First-principles data

When BaSrGa2Cl10 (space group Imm2, No. 44) is calculated with PBEsol, the formation energy is -1.62 eV per atom.

We ran TM on Ba3TaS6 (space group C2/m, No. 12) (remark: doubtful: it includes the strain energy of another functional's geometry) and found that its formation energy is -1.58 eV per atom.